crystal & symmetry & method & first-neighbor distance r(Ni–Si) [Å] & shortest Ni–Ni bond length [Å] \\
\hline
Ni5Si3 & P63/mcm & r2SCAN meta-GGA & 2.27 & 2.33 \\